Simulation summary

With DFT-LDA, we obtain for Ge_P (site 2 of 2) in CsZnBP2O8 (P-1) (1 in 4) a lattice constant a of 7.532 Å, a b-axis length of 7.600 Å, a lattice parameter c of 7.931 Å, an average nearest-neighbor distance at the 4-coordinate dopant site of 1.744 Å and a lattice volume change on a per-atom basis of 2.220 %.